rev-vdW-DF2 run on a vacancy of Mo beside O on Se's site in free-standing monolayer 2H-MoSe2 (remark: not checked against measurements) finished: binding energy Eb (positive = bound) for neutral defects = 0.41 eV